Computed values

compound, symmetry, case, theory, remark, result
cubic intermetallic TiMnIrSn(110), F-43m, thickness t = 6.5 Å, HSE, doubtful, total magnetic moment per atom 0.94 μ_B/atom
Ga5Al3P5As3, P1, "neutral Al-on-Ga antisite (site 4 of 5), 32-atom cell, from the pure elements", MS-PBEl, doubtful: it includes the strain energy of another functional's geometry, defect formation enthalpy ΔHf -0.22 eV
orthorhombic zinc silicon nitride, Pna2_1, "Cu_Zn, sublattice concentration 1/8", r²SCAN, -, calculated widest gap in the density of states around EF 2.809 eV; calculated HOMO-LUMO gap 0.323 eV
intermetallic Y2FeGa6, -, "(111) surface slab, around 15 Å in thickness, indices relative to the ordered structure's axes, outermost Ga exchanged for Zn", SOGGA, -, vacuum work function 3.64 eV
rhombohedral Mo6BiSe8 (molybdenum bismuth selenide), R-3, "Br_Se (4-fold site), sublattice concentration 1/16", r²SCAN, "doubtful: the cells may differ in a second way, such as a distortion that only some of them made, so their differences needn't come from the stated change", substitution energy E_sub -0.07 eV
triclinic Pt2Te2Se5S3, P1, -, rVV10, -, ρ_calc 6.523 g/cm³; mean NN distance 2.567 angstrom; lattice parameter along the a axis 6.741 angstrom; cell parameter along the b axis 6.918 angstrom; c-axis length 7.631 angstrom; average distance from Se to its 2 nearest neighbors 2.682 angstrom
tetragonal intermetallic Sc5InAl2, I4/mcm, "Ti_Sc (6-fold site), sublattice concentration 1/20", GGA-PBEsol, -, DOS near EF (about ±0.4 eV) 1.060 states/eV per atom
tetragonal Ni6GeTe2, I4mm, -, SevenNet-l3i5 (machine-learned potential), -, bulk modulus 102 GPa
chalcopyrite zinc germanium arsenide, -, "Ni_Zn, doped with 10% nickel", GGA-PBEsol, doubtful, total spin magnetic moment of the cell 0.260 Bohr magnetons; largest local spin magnetic moment μ_spin 0.094 Bohr magnetons
monoclinic intermetallic BaPdIn(001), C2/m, thickness t = 11.4 Å, HISS, -, calculated bandgap energy 0.00 eV
tetragonal intermetallic Ir3PtAl4(110), P4/mmm, thickness t = 6.2 Å, HISS, -, vacuum work function 4.98 eV
orthorhombic Sb2OS2 (antimony oxysulfide), Cmc2_1, "(110) face, thickness t = 7.4 Å", r²SCAN, -, calculated lowest direct bandgap 2.425 eV
monoclinic Rb2MgZn2Se4 (rubidium magnesium zinc selenide), C2/m, -, r²SCAN+rVV10, -, electron effective mass 0.22 m_e
HfS2, R-3m, "sheet, 2 layers", HSEsol, -, electron effective mass 0.41 m_e
tetragonal LaYSbO2(100), I4mm, thickness t = 5.9 Å, HSE12, -, calculated bandgap energy 0.00 eV
orthorhombic Ca2BN2F, Pnma, "Ni_B, sublattice concentration 1/8", M05-2X, -, calculated widest gap in the density of states around EF 4.257 eV; calculated HOMO-LUMO gap 4.257 eV; total spin magnetic moment of the cell 1 Bohr magnetons; largest local spin magnetic moment μ_spin 1.350 Bohr magnetons